ordered Hf₀.₅Zr₀.₅IrCoIn (space group No. 115) | PBEsol+SOC | electronic DOS in a window of about ±0.2 eV centered on the Fermi energy: 0.391 states/eV per atom | maximum site-projected spin moment: 0.964 μ_B | magnitude of the largest atomic orbital magnetic moment: 0.026 μ_B
InAlO3 (space group R3c) | MACE-MPA-0 (machine-learned potential) | elastic stiffness coefficient c44: 84.40 GPa | maximum phonon frequency at Γ (simulation cell): 649.8 cm^-1 | polycrystalline Poisson's ratio ν (Hill average): 0.269 | polycrystalline longitudinal sound velocity: 6.954 km s⁻¹ | v_t (polycrystal): 3.909 km s⁻¹ | Debye temperature (elastic): 590.3 K
C24H15F6O8PSe8 (space group P-1) | rVV10 | shear modulus (VRH average): 7.70 GPa | VRH-averaged elastic modulus E: 20.40 GPa | polycrystalline Poisson's ratio ν (Hill average): 0.325
C₃Si₇ (space group No. 8), (001) biaxial strain, ε = +1.6% | PBEsol | calculated E_gap: 0.00 eV
Cu12Zn3Sn (space group P4/mmm), at 16 GPa | MACE-MPA-0 (machine-learned potential) | V/N: 11.7 A^3/atom
Mg₃WN₄ (space group No. 121) | MACE-MPA-0 (machine-learned potential) | heat of formation: -0.91 eV per atom
KGaTe₂ (space group No. 122), in the AgGaTe₂ lattice | PBEsol | calculated E_g^dir: 1.917 eV
CoNi₂Zn (space group No. 99) | BLYP | electronic DOS in a window of about ±0.2 eV centered on the Fermi energy: 0.821 states/eV per atom | ⟨v_F⟩: 2.898 10⁵ m/s | spin polarization near E_F: -46.50 % | maximum site-projected spin moment: 1.419 μ_B
W5Nb (space group P4/mmm) | RPA@r2SCAN | heat of formation: -0.03 eV per atom
Mn5Ge (space group R32) | WC (remark: not the ground state) | electronic DOS in a window of about ±0.2 eV centered on the Fermi energy: 1.428 states/eV per atom | spin polarization near E_F: 17.95 % | maximum site-projected spin moment: 0.676 μ_B
Hg₃AsCl₃ (space group No. 6) | HSE06 | effective mass of electrons: 0.16 mₑ
CoAl₅ (space group No. 164), in the PtAl₅ lattice | WC | electronic DOS in a window of about ±0.2 eV centered on the Fermi energy: 0.494 states/eV per atom | spin polarization near E_F: -17.67 % | maximum site-projected spin moment: 0.528 μ_B
WCr₂PtC (space group No. 123), (001) biaxial strain, ε = +1% | rMGGAC | net spin moment: 0.00 μ_B/atom
Ti₂CrN₃ (space group No. 139), (001) biaxial strain, ε = -0.75% | PBEsol | energy difference ΔE with respect to the unstrained lattice: 2.384 meV atom⁻¹ | half-trace of the in-plane stress tensor (compression negative): -5.369 GPa
CaPdSn₄ (space group No. 63) | PBEsol | V/N: 24.3 A^3/atom
Zr₂GaB (space group No. 166), (112̄0) biaxial strain, ε = -1% | HSE06 | V/N: 17.5 A^3/atom
AgCu₂Sn₄ (space group No. 12) | PET-OMat-S (machine-learned potential) | shear modulus (VRH average): 10.04 GPa | VRH-averaged elastic modulus E: 28.47 GPa | polycrystalline Poisson's ratio ν (Hill average): 0.418 | polycrystalline longitudinal sound velocity: 3.024 km s⁻¹ | v_t (polycrystal): 1.136 km s⁻¹ | Debye temperature (elastic): 137.7 K
Cd₇STe₆ (space group No. 119) | PET-OMat-S (machine-learned potential) | elastic stiffness coefficient c44: 19.60 GPa | polycrystalline Poisson's ratio ν (Hill average): 0.327 | polycrystalline longitudinal sound velocity: 3.196 km s⁻¹ | v_t (polycrystal): 1.619 km s⁻¹ | Debye temperature (elastic): 165.6 K
HfRu₂Cu (space group No. 123) | r2SCAN | electronic DOS in a window of about ±0.2 eV centered on the Fermi energy: 1.062 states/eV per atom | ⟨v_F⟩: 3.603 10⁵ m/s | shear modulus (VRH average): 89.16 GPa | VRH-averaged elastic modulus E: 235.8 GPa | elastic stiffness coefficient c11: 308.6 GPa | elastic stiffness coefficient c12: 160.8 GPa
Zn5SnS5Se (space group Pm) | PBEsol | effective mass of electrons: 0.35 mₑ
K₃RhClF₅ (space group No. 8) | LDA (remark: doubtful: it includes the strain energy of another functional's geometry) | heat of formation: -2.32 eV per atom
TaGeW₂Si₂ (space group No. 38), at 20 GPa | r2SCAN | electronic DOS in a window of about ±0.2 eV centered on the Fermi energy: 0.515 states/eV per atom
Co₂Pd₂Ni₃ (space group No. 8), +3% [010]/[100] shear strain | PBEsol+DMFT | maximum PM-phase persistent d-shell moment: 1.608 μ_B | maximum short-time (τ = 0) d-shell moment: 1.876 μ_B
Cd6S3Se2Te (space group R3m) | MACE-MPA-0 (machine-learned potential) (remark: without LO-TO splitting) | highest Γ-point phonon frequency: 263 cm^-1
Fe5Co5PtNi (space group Imm2), +1% biaxial strain in the (001) plane | PBEsol | net spin moment: 1.94 μ_B/atom
HfTa₂S₂Se₄ (space group No. 156) | LDA | electronic DOS in a window of about ±0.2 eV centered on the Fermi energy: 0.635 states/eV per atom
PbMoSe₃Te (space group No. 6) | rev-vdW-DF2 | lattice constant a: 6.436 Å | unit-cell parameter b: 3.577 Å | unit cell dimension c: 7.208 Å | ρ: 7.176 g/cc | average nearest-neighbour interatomic distance: 2.627 Å | ∠(a, c) of the conventional cell: 111.4 °
Kr (space group No. 166) | rev-vdW-DF2 | absorption edge at α = 10 μm⁻¹: 7.676 eV | power reflection coefficient at 589 nm: 3.904 % | 589 nm refractive index: 1.492 | 589 nm extinction coefficient: 0.000 | 193 nm refractive index: 1.667 | 193 nm extinction coefficient: 0.000 [expt.: Kr (solid, Fm-3m): refractive index 1.346 (at 546.1 nm, solid at the triple point)]
rhombohedral BiFeO₃ (space group No. 161), +5.4% [0001]/[112̄0] shear strain | HSE06 | net spin moment: 0.00 μ_B/atom [expt.: BiFeO3 (perovskite): saturation moment per atom 0.01 μB (in a saturating field, 5 K, weak ferromagnetism of canted antiferromagnet, epitaxial film, SQUID magnetometry)]
Ga₂S₂Te (space group No. 166) | HSE12 | electronic DOS in a window of about ±0.2 eV centered on the Fermi energy: 0.160 states/eV per atom
C₁₆H₄₈Ge₄Tl₂P₂ (space group No. 2) | GW (G₀W₀@PBE) | calculated E_gap: 5.08 eV
IrPTe (space group No. 14) | HSE06 | calculated E_g^dir: 1.686 eV